Simulation summary

Formula	Symmetry	Case	Theory	Remark	Result
the reaction Co(Me-amd)2(g) + 2 SiH4(g) → CoSi2(s) + HMe-amd(g) + CH3NCNCH3(g) + 1/2 C2H4(g) + 4 H2(g)	-	HMe-amd: N,N'-dimethylacetamidine, Me-amd: N,N'-dimethylacetamidinate	optB88-vdW//rev-vdW-DF2	this method missed its lab check, putting depositions too far uphill	electronic reaction energy -0.98 eV; reaction free energy with each gas at 1 bar (200 °C) -3.10 eV; reaction free energy with each gas at 1 bar (300 °C) -3.50 eV; reaction free energy with each gas at 1 bar (400 °C) -3.91 eV
amorphous InGaZnO4 of low density (5.24 g/cm³)	-	O atom (bonded to 1 Ga and 2 Zn; 3.40 Å from the defect) at interstitial H (charge -1; as H on metal; nearest metals Zn at 1.7 Å, Zn at 1.8 Å, Ga at 3.3 Å, In at 3.5 Å and In at 3.6 Å)	LAK on r²SCAN geometries	such values missed their lab check; a learned potential made the glass; usually not the lowest form at this charge; includes a lasting rearrangement of the glass	quadrupole coupling C_Q of ¹⁷O 3.93 MHz
Heusler YPd2Pb	Fm-3m	r2SCAN structure	LAK + Boltzmann transport with a constant mean free path	the same calculation in r2SCAN missed its lab check; the lattice has imaginary phonons at 295 K in one or more functionals	ordinary weak-field Hall coefficient at 295 K (negative if electron-like) 2.90 ×10⁻¹⁰ m³/C
N2O adsorbed on Si(100)-(2×1), with one Cl on each dimer atom	-	coverage 0.85 per nm², reacted: split into N2 (unbound) and O (on Si), 1 N-O bond opened	rev-vdW-DF2//r²SCAN+rVV10	not checked against measurements; other products may be lower	reactive adsorption energy from the gas (negative if exothermic) -4.41 eV
Lu₆Ni₂Sn	Immm, No. 71	r2SCAN structure, axes a < b < c	LAK	-	ballistic conductance per area (across the (111) plane) 0.157 ×10¹⁵ S/m²
B2 ScPd	-	-	HSE06	not checked against measurements	product ρλ of resistivity and mean free path (constant mean free path) 7.82 ×10⁻¹⁶ Ω m²
H-containing amorphous SiBCN (8 at.% H, simulated as Si₂₈B₂₄N₅₄C₈H₁₀)	-	one CH4 molecule, at one cell's bottleneck, in a ring of 4 Si, 3 B and 7 N atoms, centred 1.54 Å from the nearest atom of the undisturbed glass, closest contact H to B 1.56 Å	r²SCAN on r²SCAN+rVV10 geometries	not checked against measurements; the glass is a bond-switching model; for the intact gas, which may also react with the glass	barrier to permeation (highest point of the easiest path through the glass, relative to the free gas) 5.23 eV
hexagonal lanthanum(III) oxide	P3̄m1, No. 164	N substituting for O (NO), charge 0, spin 1/2, on the O site with 6 La at a mean 2.73 Å, about D3d symmetry, nucleus: La with 6 O at 2.35 to 2.73 Å and 1 N at 2.76 Å, 2.76 Å from the atom with the most spin, mean of 6 alike	PBEsol on HSE06 geometries	-	net spin on the atom (in its Voronoi cell) 0.007 electrons
loss of Cl⁻ from MoCl₅ on gas-phase electron attachment to leave neutral MoCl₄	-	-	r²SCAN-D4//ωB97X-D3(BJ)	not checked against measurements	thermochemical threshold energy at 0 K -1.49 eV
amorphous Al2O3 with 7.2 OH per nm²	-	H2O adsorbed on a full inhibitor layer of bis(dimethylamino)dimethylsilane (bound by SiMe2(NMe2)2 + H* → SiC4H12N* + C2H7N; 1.8 per nm²), 1.11 nm² cell	HSE06-D3(BJ)//r²SCAN+rVV10	r2SCAN+rVV10 missed its lab check on layers' densities and losses; one patch of a glass that a learned potential made; the slab has a lower form	molecular adsorption energy (negative if bound) -0.73 eV
the gas-phase reaction MoOCl4 + Si(CH3)(OSiH3)3 → MoO(CH3)Cl3 + SiCl(OSiH3)3	-	second reactant: a molecular model of a methyl; surface modeled: a low-k organosilicate	ωB97M-V//ωB97X-D3(BJ)	not checked against measurements	reaction enthalpy at 298 K -11.1 kJ/mol; Gibbs energy of reaction at 100 °C and 1 bar -23.6 kJ/mol; Gibbs energy of reaction at 200 °C and 1 bar -26.3 kJ/mol; Gibbs energy of reaction at 300 °C and 1 bar -28.8 kJ/mol; Gibbs energy of reaction at 400 °C and 1 bar -31.1 kJ/mol
α-cristobalite SiO₂ (101) with silanol number α_OH = 4.9 nm⁻² (single silanols)	-	C atom (in C9H22N3, which has no bond to the surface; bonded to 3 H and N; one of 2 alike) of reacted N,N'-diisopropyl-N'',N''-dimethylguanidine (turned into C9H22N3 (with H from the slab, with no bond to the surface)), coverage 0.61 per nm²	PBEsol ΔSCF on r²SCAN+rVV10 geometries	its lab check passed, but had no case like this; other products may be lower	core-level C 1s binding energy (from the vacuum level of the adsorbate-free surface, calibrated to one measured line) 291.62 eV
surface step TiCl₄* + H* → TiCl₃* + HCl* on γ-TiAl(110) terminated by Al	-	-	r²SCAN+rVV10//rev-vdW-DF2	this method puts whole depositions too far uphill; the energy of spin polarization is rev-vdW-DF2's; the slab's lower magnetic state isn't used	reaction energy (each species adsorbed separately) 2.31 eV
the reaction Ru(cyclo[CH2CHCHCHCHCH])* → Ru* + cyclo[CH2CHCHCHCHCH]* on Ru(0001) precovered with 9.8 O per nm²	-	1.02 nm² cell	optB88-vdW//rev-vdW-DF2	the same calculation in rev-vdW-DF2 missed its lab check on clean surfaces' barriers; the barrier may be too high, as the path starts above the reactants' lowest state; the layer rearranges into a higher form than its reference, and a lower one may exist; the clean surface's value is doubtful; DFT didn't follow the whole path; it binds differently on the clean surface	energy of the transition state less that on the clean surface, both relative to the gas 2.28 eV
bare W(110) surface	-	reaction Hf(NMe2)4 → C8H23HfN4* + H* (by C-H scission; Hf(NMe2)4 = tetrakis(dimethylamido)hafnium) at a full inhibitor layer of butanoic acid (bound by nPrCOOH → C4H7O* + O* + ½ H2; 4.0 per nm²), less one molecule per cell,, 1.48 nm² cell	r²SCAN+rVV10	not checked against measurements	transition-state energy (relative to the separated reactants) -0.81 eV; activation barrier (from the adsorbed state) 0.43 eV; shift of the transition-state energy by the inhibitor (inhibited less uninhibited surface, each at its best site) 2.81 eV; reaction energy (from the separated reactants to the adsorbed products) -1.73 eV
the aqueous cleavage of the Si-N bond of Si(NHSiH3)3-NH2 (a cluster model of silicon nitride) by water (helped by H3PO4)	-	3 further explicit waters, etchant at 1 mol/L, associative path	LC-ωPBE-D3(BJ)/SMD//B3LYP-D4	this method missed its lab check	Gibbs energy of the third intermediate relative to the separated reactants (adduct, 25 °C) -12.7 kJ/mol; Gibbs energy of the fourth transition state relative to the separated reactants (2 H transfers, 25 °C) -7.7 kJ/mol; Gibbs energy of the fourth intermediate relative to the separated reactants (adduct, 25 °C) -10.6 kJ/mol; Gibbs energy of the fifth transition state relative to the separated reactants (Si-O breaks, 25 °C) 21.1 kJ/mol; Gibbs energy of the fifth intermediate relative to the separated reactants (adduct, 25 °C) -22.9 kJ/mol; Gibbs energy of the sixth transition state relative to the separated reactants (Si-N breaks, 25 °C) -2.2 kJ/mol
bare W(110) versus amorphous Si3N4 with 4.3 NH2 and 4.3 NH per nm²	-	initial uptake of dichlorobis(cyclopentadienyl)hafnium after the inhibitor aniline (100 Pa; a layer with a one-molecule gap in each cell wherever it stays), precursor at 10 Pa	transition-state theory on r²SCAN+rVV10 (no better than guessing on published processes)	this method missed its lab check on sticking probabilities; first steps on ideal surfaces, not a film's selectivity; one patch of a glass that a learned potential made; the limits are for a further step that takes 1 s or no time; the reference surface relaxed to a lower form; the slab has a lower form; this approach missed its lab check on selectivity; uptake on W(110) may be too high	lower limit of log10 of the uptake rate on W(110) over that on Si3N4 (350 °C) 4.5; upper limit of log10 of the uptake rate on W(110) over that on Si3N4 (350 °C) 6.7
bond scission of adsorbed Ir(C₂H₅)F₅ that gives Ir(C₂H₄)F₅* and H* on iridium (111)	-	-	harmonic transition-state theory on rev-vdW-DF2	this method missed its lab check on barriers; further bonds break past the saddle	log10 of the forward rate constant in s⁻¹ (200 °C) 3.9; log10 of the forward rate constant in s⁻¹ (300 °C) 5.4; log10 of the forward rate constant in s⁻¹ (400 °C) 6.4; log10 of the backward rate constant in s⁻¹ (300 °C, per site at unit coverages) 2.0
Pd adatom on freestanding pristine h-BN monolayer, biaxially stretched by 4%	-	at the transition state for passing through	r²SCAN+rVV10	-	deformation energy of the sheet 9.43 eV
5L WSe₂ (AbA BaB AcA BaB AbA)	-	sites lettered from the bottom, anions in capitals	rev-vdW-DF2 with spin-orbit coupling	not checked against measurements	valence band maximum relative to the vacuum above (at Γ) -5.011 eV; share of the valence band maximum on layer 1 from the bottom 4 %; share of the valence band maximum on layer 2 from the bottom 24 %; share of the valence band maximum on layer 3 from the bottom 44 %; share of the valence band maximum on layer 4 from the bottom 24 %; share of the valence band maximum on layer 5 from the bottom 4 %
monoclinic ZrO2	P21/c	Nb on Zr's site, charge +1	r²SCAN	such values missed their lab check	initial-state O 1s binding-energy shift from the perfect crystal (one atom 1.9 Å from the defect's centre) 0.83 eV; initial-state O 1s binding-energy shift from the perfect crystal (one atom 2.0 Å from the defect's centre) 0.60 eV; initial-state O 1s binding-energy shift from the perfect crystal (mean over 3 atoms 2.1 Å from the defect's centre) 0.47 eV; initial-state O 1s binding-energy shift from the perfect crystal (one atom 2.2 Å from the defect's centre) 0.36 eV; initial-state O 1s binding-energy shift from the perfect crystal (one atom 2.3 Å from the defect's centre) 0.20 eV; initial-state O 1s binding-energy shift from the perfect crystal (one atom 3.7 Å from the defect's centre) 0.15 eV
4H-SiC	P63mc	vacancy of Si next to interstitial F, 4H polytype, charge -1, spin 1, on the hexagonal site of Si, about Cs symmetry, nucleus: C with 4 Si at 1.87 to 1.90 Å, 2.89 Å from the atom with the most spin, mean of 2 alike	HSE06	-	isotropic ¹³C hyperfine coupling a 7.33 MHz; axial ¹³C hyperfine coupling b (A∥ = a + 2b) 1.47 MHz; net spin on the atom (in its Voronoi cell) 0.026 electrons; net s spin on the atom (in its PAW sphere) 0.003 electrons; net p spin on the atom (in its PAW sphere) 0.014 electrons
free-standing HfO₂ slab (parent phase: polar orthorhombic Pca21, orientation: (011), cation layers: 8)	-	polar axis c, with 1 × (O replaced by N on the positive face and O replaced by F on the negative face) per 37 Å² cell	r²SCAN+rVV10	not checked against measurements	change from the bulk in the spacing between cation layers 1 and 2 (counted from the polarization's positive face) -28.4 %; change from the bulk in the spacing between cation layers 2 and 3 (counted from the polarization's positive face) 12.6 %; change from the bulk in the spacing between cation layers 3 and 4 (counted from the polarization's positive face) -3.5 %; change from the bulk in the spacing between cation layers 4 and 5 (counted from the polarization's positive face) 2.6 %; change from the bulk in the spacing between cation layers 5 and 6 (counted from the polarization's positive face) -2.1 %; change from the bulk in the spacing between cation layers 6 and 7 (counted from the polarization's positive face) 4.7 %
gas-phase ion-pair formation e⁻ + MoO2(OEt) → MoO2⁻ + OEt⁺ (rearranged) + e⁻	-	-	PBE0-D3(BJ)//ωB97X-D3(BJ)	not checked against measurements	thermochemical threshold energy at 0 K 8.65 eV